First-principles data

[r2SCAN+rVV10] bare Si(100), with buckled dimers (p(2×2)), Cl atom (bonded to Si of the surface; one of 2 alike) of reacted HfCl4 (split into Cl2Hf (on Si) and 2 × Cl (on Si)), coverage 0.85 per nm² (remark: other products may be lower): Cl–Si bond length to the surface = 2.07 Å, height above the topmost non-hydrogen atom of the adsorbate-free surface = 1.6 Å
[r2SCAN+rVV10] (111)-oriented CoSi₂ with a bare surface ending in the atomic planes Si, Co, Si, Cl atom (in CH3Cl2Si; bonded to Si) of reacted SiMeCl3 (split into CH3Cl2Si (on Co and Si) and Cl (on Co and Si)), adsorbate coverage of 0.91 per nm² (remark: other products may be lower): d_Cl-Si = 2.10 Å, height above the topmost non-hydrogen atom of the adsorbate-free surface = 2.8 Å
[r2SCAN+rVV10] amorphous SiO2 with 4.1 OH per nm², Cl atom (in C3H8ClOSi; bonded to Si; accepting an H bond from O) of the adsorbed product of the step O-Si(nPr)Cl2* + H2O → O-Si(nPr)Cl(OH)* + HCl (earlier: Si(nPr)Cl3 binds at O-H and loses Cl as HCl), coverage 0.69 per nm² (remark: one small patch, and a learned potential made the glass; the surface is metastable, as it has a lower form; the product may have lower forms): d_Cl-Si = 2.10 Å, H···A distance as acceptor A in O–H···A = 2.19 Å, height above the topmost non-hydrogen atom of the adsorbate-free surface = -0.4 Å
[r2SCAN+rVV10] pristine NiAl(110), Cl atom (bonded to Si; one of 2 alike) of intact adsorbed SiCl2, adsorbate coverage of 1.08 per nm²: d_Cl-Si = 2.09 Å, height above the topmost non-hydrogen atom of the adsorbate-free surface = 3.0 Å
[r2SCAN+rVV10] bare Rh(111) surface, Cl atom (in Cl2Si; bonded to Si; one of 2 alike) of reacted Si2Cl6 (split into 2 × Cl2Si (on Rh) and 2 × Cl (on Rh)), adsorbate coverage of 1.01 per nm² (remark: other products may be lower): d_Cl-Si = 2.05 Å, height above the topmost non-hydrogen atom of the adsorbate-free surface = 3.7 Å
[r2SCAN+rVV10] bare Pnma-NiSi(010) (shortest cell edge along b), Cl atom (bonded to Si, and to Ni of the surface; one of 2 alike) of intact adsorbed SiMeCl3, adsorbate coverage of 0.89 per nm² (remark: the thin slab distorts; the surface is metastable, as it has a lower form; at best metastable, as a reacted form is lower): d_Cl-Si = 2.41 Å, Cl–Ni bond length to the surface = 2.35 Å, height above the topmost non-hydrogen atom of the adsorbate-free surface = 2.1 Å
[r2SCAN+rVV10] bare Ir(111) surface, Cl atom (in Cl2Si; bonded to Si, and to Ir of the surface) of reacted SiHCl3 (split into Cl2Si (on Ir), H (on Ir) and Cl (on Ir)), adsorbate coverage of 0.98 per nm² (remark: other products may be lower): d_Cl-Si = 2.14 Å, Cl–Ir bond length to the surface = 2.64 Å, height above the topmost non-hydrogen atom of the adsorbate-free surface = 2.7 Å
[r2SCAN+rVV10] hydroxylated α-Al₂O₃(0001) surface with 15.3 bridging OH groups per nm², Cl atom (in ClHSi; bonded to Si) of the adsorbed product of the step O-H* + O-SiHCl2* → (O)2SiHCl* + HCl (earlier: SiHCl3 binds at O-H and loses Cl as HCl), adsorbate coverage of 0.73 per nm² (remark: the product may have lower forms): d_Cl-Si = 2.10 Å, height above the topmost non-hydrogen atom of the adsorbate-free surface = 2.6 Å
[r2SCAN+rVV10] (100)-oriented Si₀.₅Ge₀.₅ in the 2×1 dimer reconstruction with one chemisorbed H at every dimer atom, Cl atom (in ClH2Si; bonded to Si) of the adsorbed product of the step Si-H* + SiH2Cl2 → Si-SiH2Cl* + HCl, adsorbate coverage of 0.82 per nm² (remark: one random arrangement of the alloy; the product may have lower forms): d_Cl-Si = 2.07 Å, height above the topmost non-hydrogen atom of the adsorbate-free surface = 3.2 Å
[r2SCAN+rVV10] AlN(10-10), with one NH2 on each top Al and one H on each top N, Cl atom (in ClH2Si; bonded to Si; accepting 3 H bonds from N) of the adsorbed product of the step N-H* + SiH2Cl2 → N-SiH2Cl* + HCl, coverage 1.08 per nm² (remark: the product may have lower forms): d_Cl-Si = 2.42 Å, shortest d(H···A) of the accepted N–H···A hydrogen bonds = 2.54 Å, height above the topmost non-hydrogen atom of the adsorbate-free surface = 1.7 Å
[r2SCAN+rVV10] gaseous chlorotrimethylsilane (SiMe3Cl), Cl atom (bonded to Si), gas phase, single molecule: d_Cl-Si = 2.08 Å
[r2SCAN+rVV10] pristine RuAl(110), Cl atom (bonded to Si; one of 2 alike) of intact adsorbed SiCl2, adsorbate coverage of 1.00 per nm² (remark: at best metastable, as a reacted form is lower): d_Cl-Si = 2.10 Å, height above the topmost non-hydrogen atom of the adsorbate-free surface = 3.2 Å
[r2SCAN+rVV10] pristine monoclinic HfO₂(1̄11), Cl atom (in Cl3Si; bonded to Si, and to Hf of the surface; one of 2 alike) of reacted SiCl4 (split into Cl3Si (on Hf and O) and Cl (on Hf)), adsorbate coverage of 0.76 per nm² (remark: other products may be lower): d_Cl-Si = 2.06 Å, Cl–Hf bond length to the surface = 3.07 Å, height above the topmost non-hydrogen atom of the adsorbate-free surface = 1.8 Å
[r2SCAN+rVV10] β-Si₃N₄(0001) slab terminated by 6.0 NH₂ and 6.0 NH per square nanometer of surface, Cl atom (in ClHSi; bonded to Si; accepting 2 H bonds from N) of the adsorbed product of the step N-H* + N-SiHCl2* → (N)2SiHCl* + HCl (earlier: SiHCl3 binds at N-H and loses Cl as HCl), adsorbate coverage of 0.67 per nm² (remark: the product may have lower forms): d_Cl-Si = 2.11 Å, shortest d(H···A) of the accepted N–H···A hydrogen bonds = 2.52 Å, height above the topmost non-hydrogen atom of the adsorbate-free surface = 1.8 Å
[r2SCAN+rVV10] bare Ru(0001) surface, Cl atom (in Cl2Si; bonded to Si) of reacted SiHCl3 (split into Cl2Si (on Ru), H (on Ru) and Cl (on Ru)), adsorbate coverage of 0.99 per nm² (remark: other products may be lower): d_Cl-Si = 2.06 Å, height above the topmost non-hydrogen atom of the adsorbate-free surface = 3.7 Å
[r2SCAN+rVV10] bare Co(0001) surface, Cl atom (bonded to Si, and to Co of the surface) of intact adsorbed SiMe3Cl, adsorbate coverage of 1.19 per nm² (remark: at best metastable, as a reacted form is lower): d_Cl-Si = 2.13 Å, Cl–Co bond length to the surface = 2.54 Å, height above the topmost non-hydrogen atom of the adsorbate-free surface = 2.6 Å